Relaxed structures from a DFT study of these cases:
- C on O's site with added H near the interface of amorphous Al2O3 on amorphous InGaZnO4
- C on O's site near the interface of amorphous Al2O3 on amorphous InGaZnO4

They can include metastable forms and reference structures, such as a clean host or a free molecule. Learned potentials proposed many of the starting structures, and made any amorphous part.

A periodic cell (Al52CGa20HIn20O157Zn20, charge +3), relaxed in r2SCAN:
271
Lattice="11 0 0 0 11 0 0 0 25.6374" pbc="T T T"
O 7.572 9.486 0.228
O 0.277 9.916 0.24
Ga 8.3 3.757 0.322
In 2.584 3.956 0.517
Zn 6.968 0.264 0.701
Zn 3.561 0.547 0.698
O 5.695 7.189 0.663
Ga 5.698 5.306 1.084
O 8.97 5.334 1.108
In 3.573 7.514 1.095
In 9.408 9.088 1.056
O 5.867 3.238 1.187
In 10.948 6.146 1.189
O 1.39 7.722 1.155
O 3.846 5.383 1.363
O 9.09 2.665 1.617
Zn 10.995 2.901 1.647
O 3.335 9.83 1.626
O 3.101 2.209 1.671
O 0.42 0.974 1.752
Zn 1.455 9.65 1.846
O 0.931 4.478 2.22
O 5.831 0.305 2.379
O 8.775 10.622 2.454
Ga 5.781 2.139 2.589
O 9.644 7.559 2.56
O 6.39 5.572 2.883
Zn 8.443 5.835 2.954
Ga 10.349 0.322 3.076
O 4.271 7.712 3.117
Ga 2.841 2.037 3.46
Zn 8.838 2.902 3.502
O 0.389 9.753 3.513
In 4.257 9.895 3.512
O 1.026 6.725 3.785
O 7.138 2.132 3.861
O 4.588 2.716 3.921
Zn 4.956 4.723 3.95
Ga 1.333 4.883 4.007
Ga 10.723 8.015 4.002
In 7.344 10.934 4.114
O 2.936 0.399 4.241
O 9.354 4.564 4.276
Zn 2.847 7.151 4.301
In 6.008 7.34 4.299
O 1.656 3.021 4.422
O 10.101 1.491 4.485
O 5.997 9.406 4.511
O 3.197 5.217 4.622
O 7.911 6.92 4.998
Zn 1.586 10.232 5.032
O 2.932 8.863 5.173
O 8.74 10.06 5.443
Ga 5.741 2.455 5.496
O 6.134 4.284 5.563
Zn 0.121 2.958 5.663
O 10.657 8.177 5.823
In 8.248 5.019 5.945
O 6.592 0.922 5.972
O 0.85 4.888 5.963
O 5.046 6.851 6.157
In 9.74 0.541 6.432
In 2.814 4.056 6.406
In 8.623 8.257 6.564
O 4.18 2.375 6.656
Zn 0.262 6.531 6.72
O 0.804 10.78 6.743
In 3.849 8.304 6.962
Zn 2.777 0.92 7.089
O 9.782 2.595 7.077
O 1.559 2.521 7.237
Zn 5.651 5.386 7.333
O 9.372 6.333 7.373
O 4.122 10.41 7.4
O 1.726 7.65 7.628
In 6.318 10.826 7.67
O 7.44 4.408 7.798
O 7.016 8.831 7.8
Ga 0.775 9.252 7.804
O 8.417 0.429 8.117
O 3.993 4.51 8.185
In 8.092 2.553 8.503
Ga 4.409 2.663 8.605
O 10.087 9.098 8.609
O 6.074 1.866 8.722
In 0.268 3.034 8.768
Zn 8.54 5.527 8.983
O 4.132 8.282 9.097
O 3.307 1.18 9.231
O 5.892 6.109 9.235
O 1.898 9.747 9.313
Ga 3.843 10.187 9.312
O 9.51 3.867 9.631
Zn 2.215 7.641 9.612
In 6.27 8.132 9.628
O 10.873 1.256 9.813
O 5.689 10.334 9.861
In 9.332 10.901 9.919
Zn 1.566 0.468 10.059
Ga 4.514 5.252 10.073
Ga 9.92 7.927 10.075
O 1.694 3.833 10.16
O 8.276 7.063 10.188
O 0.413 6.933 10.309
O 4.484 3.409 10.505
Zn 6.161 1.218 10.588
O 8.103 1.526 10.584
O 3.082 6.296 10.818
Ga 2.875 2.819 11.19
O 9.697 9.367 11.283
In 1.081 5.364 11.486
In 9.322 2.874 11.585
O 2.143 1.25 11.725
O 3.433 9.33 11.76
O 5.399 5.791 11.924
Zn 7.473 6.243 11.856
Ga 4.221 7.36 12.005
O 5.906 8.319 11.976
O 5.338 1.106 12.276
O 8.145 4.503 12.324
Zn 5.117 10.22 12.32
O 0.003 3.713 12.365
O 10.085 1.169 12.853
Ga 0.875 1.114 13.008
O 3.054 3.64 13.025
Ga 9.796 8.828 13.046
Zn 5.048 4.328 13.059
O 8.338 7.61 13.199
O 0.591 8.285 13.303
Ga 2.369 9.155 13.286
O 3.253 7.406 13.523
Ga 5.919 2.221 13.623
O 0.947 5.616 13.579
Ga 6.741 8.343 13.755
H 3.324 1.821 13.962
O 7.768 2.336 13.975
Al 8.046 4.106 14.011
O 6.375 10.107 14.026
O 1.52 10.724 13.967
C 2.848 2.795 14.094
Al 0.231 4.106 14.107
O 1.427 2.542 14.218
Al 0.78 7.033 14.545
O 9.494 9.835 14.539
In 9.154 0.906 14.728
O 9.607 4.079 14.854
O 7.393 5.48 14.957
O 3.196 9.285 15.087
O 5.779 7.577 15.223
O 5.367 1.405 15.308
O 3.263 3.332 15.342
Al 3.692 7.537 15.321
O 4.127 5.709 15.35
O 10.266 7.166 15.444
Al 6.195 10.862 15.604
Al 1.989 10.403 15.715
Al 5.796 5.733 15.831
O 1.998 6.854 15.763
O 0.92 4.22 15.894
Al 8.716 6.391 15.893
Al 2.523 5.131 15.974
Al 9.872 8.883 16
O 10.455 1.947 16.148
O 7.823 0.232 16.235
Al 1.19 2.434 16.183
O 2.217 1.044 16.289
O 8.247 8.113 16.325
Al 4.694 2.66 16.358
O 0.466 9.64 16.381
O 5.742 4.057 16.642
Al 9.618 3.497 16.675
O 5.56 9.714 16.767
Al 6.569 8.187 16.934
O 8.877 5.117 17.137
O 7.993 2.778 17.203
O 3.981 7.666 17.275
O 6.599 6.329 17.382
Al 7.218 4.351 17.611
O 2.727 10.17 17.634
Al 7.868 1.112 17.778
O 2.578 5.153 17.764
Al 4.206 9.309 17.828
O 4.244 1.98 17.891
O 1.471 2.584 18.033
Al 0.971 9.563 18.114
Al 2.614 1.039 18.161
Al 2.763 6.848 18.297
O 10.249 3.451 18.431
O 1.39 7.912 18.531
O 6.44 0.531 18.617
Al 1.219 4.323 18.644
O 10.212 9.077 18.601
O 9.336 0.801 18.725
O 6.797 8.489 18.696
O 0.887 0.229 18.839
Al 10.86 1.804 18.846
O 0.118 5.696 18.819
Al 9.449 5.012 19.227
Al 7.222 6.772 19.157
O 7.477 4.709 19.32
O 8.963 6.792 19.321
Al 10.713 7.399 19.267
Al 5.104 1.517 19.472
O 4.555 9.332 19.604
Al 9.475 10.28 19.673
Al 6.375 9.948 19.799
O 3.342 0.881 19.86
O 3.469 6.709 19.915
O 1.911 4.231 20.328
O 5.958 6.373 20.339
O 5.984 2.793 20.444
O 0.47 1.924 20.52
O 7.982 10.207 20.51
Al 4.849 7.745 20.736
Al 0.996 0.177 20.766
Al 6.149 4.611 20.806
O 2.079 9.743 20.825
O 5.553 0.343 20.863
O 9.809 4.667 20.94
O 0.134 7.441 20.983
Al 3.778 10.461 20.956
Al 2.973 5.477 21.07
O 10.445 10.389 21.094
O 6.212 8.773 21.419
Al 1.34 3.025 21.524
O 4.387 4.563 21.639
Al 6.596 1.647 21.833
Al 0.073 5.777 21.846
Al 1.673 8.161 21.78
O 3.625 8.236 21.997
Al 7.585 9.616 22.142
O 1.849 6.276 22.163
O 8.268 2.338 22.252
O 7.194 4.858 22.298
Al 8.872 4.196 22.398
O 2.717 2.448 22.513
O 1.029 0.442 22.556
O 0.484 4.012 22.664
O 3.878 10.925 22.764
Al 4.157 3.379 22.944
Al 10.605 10.237 22.895
O 6.968 0.096 23
O 9.059 9.076 22.986
O 5.619 2.405 23.136
O 9.773 5.944 23.077
Al 2.491 0.848 23.334
O 0.763 8.84 23.271
O 5.023 6.424 23.59
Al 4.145 7.896 23.64
Al 6.583 5.759 23.715
Al 9.275 7.463 23.774
Al 5.35 10.822 23.769
Al 8.722 1.737 23.88
O 10.01 0.537 24.188
O 9.329 3.549 24.202
O 7.577 7.168 24.201
O 5.364 9.111 24.245
Al 0.112 3.946 24.356
O 4.069 3.482 24.708
O 2.83 8.042 24.775
O 2.161 0.538 24.991
Al 5.727 2.648 25.034
Al 1.046 8.389 25.021
O 6.702 4.609 25.102
O 5.208 0.813 25.25
O 7.516 1.959 25.187
O 1.001 5.159 25.246
O 10.268 7.661 25.237
Al 6.559 8.224 25.214
O 0.596 2.582 25.358
Al 0.451 0.749 25.515

A periodic cell (Al52CGa20HIn20O157Zn20, charge +3), relaxed in r2SCAN:
271
Lattice="11 0 0 0 11 0 0 0 25.6374" pbc="T T T"
O 7.573 9.486 0.229
O 0.282 9.918 0.236
Ga 8.305 3.758 0.319
In 2.586 3.956 0.514
Zn 6.974 0.265 0.711
Zn 3.56 0.553 0.7
O 5.694 7.183 0.653
In 9.412 9.097 1.049
Ga 5.698 5.303 1.081
O 8.972 5.336 1.1
In 3.577 7.516 1.093
O 5.862 3.241 1.184
In 10.952 6.149 1.184
O 1.396 7.726 1.154
O 3.846 5.384 1.363
O 9.093 2.671 1.617
Zn 10.998 2.904 1.644
O 3.335 9.836 1.628
O 0.419 0.976 1.748
O 3.095 2.212 1.674
Zn 1.456 9.657 1.842
O 0.932 4.481 2.215
O 5.825 0.31 2.382
O 8.768 10.634 2.444
O 9.635 7.564 2.548
Ga 5.775 2.145 2.587
O 6.389 5.579 2.879
Zn 8.438 5.841 2.94
Ga 10.34 0.334 3.071
O 4.274 7.721 3.112
Ga 2.831 2.045 3.465
Zn 8.836 2.914 3.502
O 0.38 9.76 3.501
In 4.252 9.907 3.516
O 1.018 6.734 3.763
O 7.135 2.144 3.852
O 4.58 2.725 3.914
Zn 4.949 4.733 3.941
Ga 1.331 4.893 3.999
Ga 10.716 8.021 3.983
In 7.336 10.95 4.109
O 2.925 0.408 4.249
O 9.346 4.579 4.274
Zn 2.837 7.162 4.28
In 6.001 7.35 4.299
O 1.651 3.035 4.428
O 10.101 1.505 4.479
O 5.994 9.417 4.514
O 3.194 5.234 4.611
O 7.905 6.939 4.988
Zn 1.573 10.225 5.024
O 2.926 8.866 5.161
O 8.74 10.086 5.433
Ga 5.718 2.47 5.495
O 6.121 4.295 5.559
Zn 0.111 2.991 5.67
O 10.651 8.195 5.8
In 8.23 5.041 5.934
O 6.582 0.942 5.96
O 0.844 4.92 5.951
O 5.052 6.865 6.17
In 9.74 0.564 6.426
In 2.804 4.088 6.405
In 8.622 8.281 6.542
O 4.15 2.385 6.64
Zn 0.25 6.56 6.703
O 0.813 10.806 6.738
In 3.845 8.312 6.955
Zn 2.748 0.943 7.06
O 9.771 2.614 7.071
O 1.541 2.563 7.248
Zn 5.63 5.391 7.349
O 9.363 6.364 7.367
O 4.117 10.407 7.361
O 1.722 7.691 7.613
In 6.313 10.856 7.66
O 7.427 4.441 7.789
O 7.015 8.858 7.78
Ga 0.779 9.302 7.83
O 8.412 0.446 8.108
O 3.974 4.535 8.17
In 8.073 2.574 8.469
Ga 4.37 2.691 8.596
O 10.077 9.131 8.597
O 6.048 1.901 8.683
In 0.268 3.05 8.793
Zn 8.535 5.552 8.97
O 4.129 8.314 9.136
O 3.286 1.173 9.187
O 5.883 6.127 9.253
O 1.893 9.773 9.335
Ga 3.835 10.233 9.257
O 9.494 3.89 9.609
Zn 2.194 7.628 9.568
In 6.29 8.159 9.596
O 10.872 1.262 9.807
O 5.67 10.383 9.836
In 9.316 10.935 9.927
Zn 1.583 0.508 10.103
Ga 9.894 7.958 10.053
O 1.694 3.858 10.204
Ga 4.553 5.258 10.158
O 8.261 7.081 10.19
O 0.386 6.958 10.267
O 8.058 1.554 10.541
O 4.472 3.4 10.47
Zn 6.117 1.288 10.563
O 3.068 6.336 10.816
Ga 2.886 2.887 11.28
O 9.706 9.384 11.277
In 0.979 5.391 11.458
In 9.246 2.902 11.554
O 2.094 1.325 11.765
Ga 4.205 7.587 11.817
O 3.39 9.373 11.807
O 5.363 5.88 11.929
Zn 7.418 6.239 11.854
O 5.918 8.438 11.933
O 5.293 1.161 12.253
O 10.866 3.828 12.316
O 8.038 4.49 12.331
Zn 5.126 10.286 12.321
O 9.942 1.172 12.81
Ga 0.788 1.159 13.045
O 3.194 3.739 13.041
Ga 9.781 8.84 13.037
O 8.306 7.631 13.182
Zn 4.097 5.422 13.324
O 0.584 8.201 13.288
Ga 2.279 9.159 13.277
O 3.401 7.319 13.47
O 1.027 5.537 13.59
Ga 6.716 8.367 13.749
Ga 5.636 2.14 13.762
H 3.268 1.909 13.931
O 1.424 10.692 13.94
O 7.462 2.445 14.045
C 3.738 2.892 14.032
Al 8.028 4.122 14.022
Al 0.223 4.015 14.084
O 6.333 10.124 14.059
O 1.008 2.448 14.277
O 9.493 9.861 14.519
Al 0.758 6.95 14.55
In 9.105 0.983 14.728
O 9.577 3.975 14.853
O 7.385 5.498 14.956
O 3.133 9.246 15.02
O 5.769 7.577 15.231
O 4.164 5.683 15.303
Al 3.701 7.558 15.335
O 3.391 3.324 15.39
O 10.249 7.143 15.432
O 5.358 1.337 15.502
O 2.037 6.796 15.71
Al 1.959 10.402 15.688
Al 6.213 10.83 15.671
O 0.908 4.207 15.935
Al 5.83 5.747 15.875
Al 8.7 6.394 15.923
Al 2.515 5.049 15.982
Al 9.87 8.892 15.964
Al 1.155 2.379 16.068
O 7.851 0.21 16.249
O 2.228 1.021 16.278
O 10.393 1.869 16.303
O 8.255 8.126 16.324
O 0.464 9.607 16.373
Al 4.708 2.661 16.479
Al 9.622 3.466 16.703
O 5.763 4.079 16.675
O 5.559 9.668 16.799
Al 6.598 8.189 16.974
O 8.871 5.095 17.128
O 7.981 2.753 17.243
O 3.97 7.638 17.259
O 6.623 6.352 17.398
Al 7.241 4.319 17.646
O 2.73 10.14 17.614
Al 7.874 1.087 17.806
O 2.612 5.126 17.76
Al 4.197 9.279 17.855
O 4.218 2.01 17.991
O 1.46 2.555 18.005
Al 0.974 9.539 18.107
Al 2.594 1.03 18.16
Al 2.767 6.814 18.307
O 10.242 3.448 18.459
O 1.402 7.887 18.516
O 6.429 0.506 18.626
Al 1.222 4.283 18.615
O 10.227 9.057 18.624
O 6.832 8.482 18.729
O 0.891 0.202 18.822
O 9.328 0.776 18.759
Al 10.861 1.778 18.792
O 0.141 5.678 18.812
Al 9.477 4.993 19.247
Al 7.244 6.76 19.189
O 7.487 4.705 19.342
O 8.985 6.769 19.32
Al 10.731 7.38 19.268
Al 5.087 1.487 19.515
O 4.564 9.296 19.616
Al 9.479 10.258 19.691
Al 6.381 9.936 19.822
O 3.321 0.823 19.883
O 3.481 6.69 19.92
O 1.916 4.212 20.313
O 5.967 6.357 20.35
O 0.474 1.905 20.489
O 5.993 2.77 20.46
O 7.987 10.2 20.534
Al 1.006 0.166 20.748
Al 6.152 4.591 20.819
Al 4.861 7.724 20.755
O 2.063 9.707 20.82
O 5.552 0.318 20.885
O 9.818 4.659 20.958
O 0.141 7.415 20.986
Al 3.763 10.406 20.98
Al 2.974 5.451 21.064
O 10.457 10.375 21.101
O 6.223 8.754 21.437
Al 1.337 3.002 21.504
O 4.394 4.546 21.637
Al 6.606 1.631 21.846
Al 1.67 8.145 21.783
Al 0.086 5.758 21.857
O 3.633 8.252 21.996
O 1.866 6.264 22.164
Al 7.591 9.606 22.162
O 8.273 2.329 22.26
O 7.201 4.848 22.305
Al 8.875 4.182 22.407
O 1.038 0.437 22.545
O 2.722 2.439 22.502
O 0.502 3.997 22.66
O 3.876 10.909 22.777
Al 4.158 3.366 22.943
Al 10.618 10.233 22.895
O 6.975 0.089 23.016
O 9.069 9.07 22.998
O 5.621 2.391 23.142
O 9.791 5.933 23.093
Al 2.494 0.846 23.331
O 0.77 8.831 23.273
O 5.03 6.429 23.565
Al 4.152 7.9 23.64
Al 6.587 5.759 23.714
Al 9.285 7.455 23.779
Al 5.352 10.821 23.778
Al 8.728 1.73 23.887
O 10.021 0.536 24.189
O 9.337 3.543 24.203
O 7.584 7.165 24.201
O 5.37 9.109 24.251
Al 0.12 3.946 24.351
O 4.07 3.479 24.706
O 2.836 8.041 24.774
O 2.163 0.542 24.989
Al 5.73 2.646 25.036
Al 1.052 8.388 25.023
O 6.703 4.607 25.099
O 7.521 1.958 25.192
O 1.006 5.162 25.241
O 10.275 7.661 25.242
Al 6.566 8.222 25.215
O 5.211 0.812 25.258
O 0.602 2.586 25.358
Al 0.456 0.753 25.513

A periodic cell (Al52CGa20HIn20O157Zn20, charge +4, net moment 1 μB), relaxed in r2SCAN:
271
Lattice="11 0 0 0 11 0 0 0 25.6374" pbc="T T T"
Ga 8.269 3.748 0.1
O 7.585 9.479 0.222
O 0.292 9.925 0.245
In 2.613 3.992 0.467
O 5.719 7.202 0.643
Zn 6.866 0.175 0.745
Zn 3.52 0.57 0.684
In 9.424 9.116 1.045
Ga 5.708 5.322 1.072
In 3.612 7.548 1.079
O 1.433 7.744 1.149
O 5.84 3.249 1.158
O 8.992 5.236 1.163
In 0.01 6.179 1.214
O 3.859 5.409 1.341
O 3.03 2.239 1.642
Zn 0.094 2.922 1.607
O 9.131 3.032 1.626
O 3.339 9.856 1.618
O 0.288 1.007 1.702
Zn 1.466 9.656 1.843
O 0.923 4.517 2.231
O 5.788 0.317 2.403
O 8.746 10.653 2.439
O 9.635 7.55 2.542
Ga 5.798 2.16 2.567
O 6.398 5.596 2.866
Zn 8.423 5.883 3.021
Ga 10.328 0.318 3.087
O 4.28 7.743 3.108
Ga 2.842 2.074 3.443
O 0.373 9.765 3.495
In 4.248 9.927 3.512
Zn 8.853 2.938 3.56
O 7.175 2.125 3.798
O 1.022 6.766 3.751
O 4.595 2.739 3.879
Zn 4.954 4.755 3.934
Ga 1.334 4.924 4.002
Ga 10.704 8.029 3.998
In 7.332 10.945 4.119
O 2.898 0.422 4.192
O 9.341 4.608 4.3
Zn 2.841 7.19 4.281
In 5.993 7.372 4.311
O 1.662 3.058 4.41
O 10.094 1.521 4.466
O 5.977 9.434 4.535
O 3.195 5.259 4.593
O 7.902 6.95 4.988
Zn 1.577 10.257 5.021
O 2.93 8.896 5.166
O 8.75 10.084 5.429
Ga 5.705 2.478 5.475
O 6.132 4.291 5.531
Zn 0.106 2.989 5.64
O 10.64 8.189 5.816
O 6.561 0.945 5.933
O 0.825 4.923 5.929
In 8.211 5.046 5.964
O 5.052 6.902 6.175
In 9.725 0.569 6.438
In 2.779 4.082 6.369
O 4.133 2.361 6.591
In 8.612 8.289 6.576
Zn 0.226 6.542 6.716
O 0.782 10.794 6.727
O 9.723 2.634 7.032
In 3.834 8.343 6.965
Zn 2.697 0.962 7.093
O 1.497 2.538 7.185
Zn 5.612 5.447 7.368
O 9.341 6.357 7.379
O 4.043 10.468 7.423
O 1.718 7.677 7.597
In 6.273 10.868 7.65
O 7.381 4.456 7.806
O 6.981 8.873 7.791
Ga 0.747 9.269 7.79
O 8.377 0.446 8.097
O 3.965 4.556 8.055
In 8.057 2.583 8.477
Ga 4.45 2.772 8.475
O 6.054 1.892 8.644
O 10.061 9.099 8.585
In 0.2 3.025 8.732
Zn 8.501 5.556 9.001
O 4.116 8.316 9.131
O 3.253 1.331 9.271
O 5.878 6.136 9.289
O 1.882 9.755 9.308
Ga 3.793 10.224 9.312
Zn 2.208 7.556 9.538
O 9.448 3.87 9.603
In 6.279 8.174 9.626
O 10.818 1.213 9.715
O 5.621 10.416 9.833
In 9.24 10.918 9.926
O 1.654 3.857 10.031
Ga 9.933 7.945 10.073
Zn 1.387 0.306 10.22
O 8.274 7.108 10.201
Ga 4.643 5.264 10.307
O 0.417 6.925 10.269
O 4.5 3.417 10.389
Zn 6.086 1.308 10.55
O 8.03 1.556 10.558
Ga 2.842 2.62 10.725
O 3.098 6.32 10.836
O 9.775 9.405 11.271
In 1.07 5.333 11.441
In 9.233 2.909 11.583
O 2.019 1.317 11.703
Ga 4.188 7.611 11.846
O 3.357 9.392 11.801
Zn 7.476 6.294 11.904
O 5.894 8.466 11.925
O 5.401 5.894 11.997
O 5.262 1.176 12.239
O 10.899 3.827 12.277
O 8.051 4.523 12.329
Zn 5.083 10.304 12.36
O 9.965 1.233 12.859
O 3.293 3.776 12.852
Ga 0.81 1.232 13.087
Ga 9.797 8.892 13.054
O 8.292 7.714 13.171
O 0.588 8.212 13.3
Ga 2.26 9.179 13.299
Zn 4.137 5.465 13.411
O 3.401 7.334 13.488
C 3.84 2.89 13.566
O 1.079 5.528 13.587
H 3.22 2.012 13.78
Ga 5.704 2.135 13.75
Ga 6.701 8.419 13.772
O 1.436 10.736 13.942
O 7.482 2.471 14.014
Al 8.03 4.152 14.025
Al 0.224 4.033 14.062
O 6.272 10.171 14.063
O 1.119 2.543 14.273
O 9.515 9.916 14.529
Al 0.762 6.94 14.553
In 9.192 1.061 14.821
O 9.585 3.937 14.791
O 7.395 5.532 14.952
O 3.121 9.253 15.027
O 5.766 7.611 15.236
O 4.169 5.689 15.342
O 10.235 7.162 15.405
Al 3.69 7.566 15.37
O 5.302 1.424 15.462
O 2.03 6.803 15.727
Al 1.957 10.417 15.698
Al 6.173 10.91 15.673
O 3.129 3.398 15.796
Al 5.843 5.759 15.903
O 0.739 4.281 16.028
Al 8.683 6.442 15.95
Al 9.888 8.916 15.955
Al 1.405 2.5 16.07
Al 2.468 5.059 16.095
O 7.824 0.262 16.228
O 2.268 0.998 16.306
O 10.539 1.9 16.329
O 8.263 8.186 16.313
O 0.478 9.608 16.379
Al 4.605 2.736 16.498
Al 9.849 3.569 16.66
O 5.799 4.083 16.68
O 5.555 9.723 16.801
Al 6.608 8.247 16.962
O 8.922 5.119 17.104
O 8.11 2.76 17.194
O 3.981 7.659 17.287
O 6.671 6.409 17.373
Al 7.324 4.268 17.602
O 2.74 10.129 17.651
Al 7.906 1.122 17.793
O 2.568 5.2 17.854
Al 4.219 9.303 17.875
O 4.266 1.961 18.003
O 1.53 2.579 18.043
Al 0.986 9.551 18.115
Al 2.624 1.026 18.176
Al 2.779 6.863 18.367
O 10.31 3.49 18.479
O 1.405 7.911 18.561
O 10.231 9.071 18.621
O 6.479 0.525 18.656
O 9.356 0.793 18.741
Al 10.903 1.793 18.724
Al 1.206 4.299 18.668
O 6.842 8.518 18.723
O 0.909 0.212 18.826
O 0.139 5.707 18.886
Al 7.256 6.783 19.149
O 7.502 4.702 19.304
Al 9.485 5.008 19.27
O 8.983 6.787 19.335
Al 10.727 7.405 19.291
Al 5.102 1.474 19.517
O 4.602 9.324 19.64
Al 9.499 10.285 19.675
Al 6.417 9.966 19.824
O 3.364 0.798 19.914
O 3.516 6.73 19.968
O 6.002 6.383 20.338
O 5.982 2.807 20.435
O 1.928 4.239 20.353
O 0.483 1.921 20.472
O 8.019 10.208 20.543
Al 1.001 0.192 20.739
Al 6.175 4.622 20.775
Al 4.901 7.746 20.767
O 2.039 9.716 20.827
O 5.629 0.347 20.938
O 9.805 4.653 20.985
O 0.137 7.438 21.009
Al 3.742 10.358 21.006
Al 2.995 5.47 21.085
O 10.461 10.386 21.098
Al 1.338 3.009 21.501
O 6.254 8.773 21.471
O 4.423 4.565 21.648
Al 6.601 1.701 21.766
Al 1.665 8.155 21.776
Al 0.104 5.767 21.853
O 3.664 8.349 21.983
O 1.895 6.307 22.175
Al 7.644 9.593 22.153
O 8.256 2.301 22.255
O 7.204 4.832 22.288
Al 8.869 4.125 22.407
O 1.031 0.446 22.55
O 2.729 2.436 22.49
O 0.537 4.021 22.661
O 3.887 10.928 22.788
Al 4.172 3.347 22.907
Al 10.64 10.217 22.874
O 9.101 9.061 23.001
O 7.123 0.112 23.112
O 5.618 2.327 23.138
O 9.863 5.974 23.109
Al 2.49 0.855 23.323
O 0.782 8.833 23.288
O 5.065 6.512 23.53
Al 4.173 7.975 23.621
Al 6.597 5.786 23.663
Al 5.383 10.877 23.748
Al 8.485 1.373 23.781
Al 9.327 7.461 23.783
O 9.97 0.468 24.17
O 9.318 3.664 24.171
O 7.621 7.155 24.204
O 5.409 9.165 24.237
Al 0.091 3.982 24.33
O 4.084 3.483 24.671
O 2.868 8.083 24.773
O 2.134 0.564 24.982
Al 5.702 2.633 25.036
Al 1.078 8.404 25.023
O 6.683 4.642 25.071
O 7.53 1.96 25.198
Al 6.582 8.222 25.178
O 5.212 0.813 25.27
O 0.539 2.589 25.317
O 1.011 5.161 25.26
O 10.28 7.653 25.285
Al 0.406 0.761 25.464
